Simulation summary

Al2PSb in P3m1, (11-20)-oriented surface, 8.2 Å thick film
functional: WC
electron affinity: 3.77 eV

Hf4S5Se3 in Cm, 2D sheet, 1L nanosheet
functional: HSE06@PBE
calculated smallest direct gap: 1.570 eV

GeRh2Si in Pmn2_1, (100)-oriented surface, 8.0 Å thick film
functional: PBE
density of states within about 0.2 eV of the Fermi level: 0.618 states/eV per atom

CdO6Y2Zr in P2_1/c
functional: MACE-MPA-0 (machine-learned potential)
bulk modulus: 111 GPa

BiNbTe4 in Pmn21, (100) surface, 7.6 Å film
functional: PBEsol
mean distance to the nearest neighbour: 2.708 Å
distance between the film's outermost nuclei: 7.680 Å
shortest distance between two atoms: 2.590 Å

Ge3C in P3m1
functional: PBEsol
remark: doubtful
density of states within about 0.4 eV of the Fermi level: 0.179 states/eV per atom

S4Se2Zr3, 2D sheet
functional: PBE
ionization potential: 6.05 eV

Sr-122 (SrFe2As2) in I4/mmm, (101)-oriented surface, 11.3 Å thick film
functional: PET-OMat-S (machine-learned potential)
surface energy: 0.91 J/m²

Ac4O4BrCl3 in I4mm
functional: PBEsol
shear modulus (Hill average): 33.57 GPa
Young's modulus (Hill average): 86.85 GPa
highest zone-centre vibration of the computed cell: 487.1 cm⁻¹
energy of mixing from AcOCl and AcOBr in the P4/nmm structure: 5.152 meV/atom
Poisson's ratio (Hill average): 0.294
longitudinal speed of sound in a polycrystal: 3.902 km/s

O4SiSn in I4_1/amd, (110)-oriented surface, 9.3 Å thick film
functional: PBE
ionization potential: 7.87 eV

rocksalt yttrium mononitride in Fm-3m, (001)-oriented surface, 7.4 Å thick film
functional: LDA
remark: doubtful: it includes the strain energy of another functional's geometry
surface energy: 1.29 J/m²

ScYAl2N4 in P3m1
functional: PBE0
calculated band gap: 3.99 eV

MoNbS8W2 in P-6m2, neutral S-site vacancy (site 3 of 4), 36-atom host supercell
functional: PBE+D3(BJ)
density of states within about 0.4 eV of the Fermi level: 0.203 states/eV per atom

PdAg2ZnAl4 in Amm2, (010) surface, 7.4 Å film
functional: PBEsol
work function: 4.24 eV

Si7Sn in Cmm2, (010)-oriented surface, d_slab = 19.0 Å, hydrogen termination
functional: PET-MAD-S 1.6 (machine-learned potential)
surface energy relative to the bulk and H2 molecules: 0.454 J/m²

MoC in P63/mmc, (10-10) surface, 10.0 Å film
functional: PBE
density of states within about 0.2 eV of the Fermi level: 0.413 states/eV per atom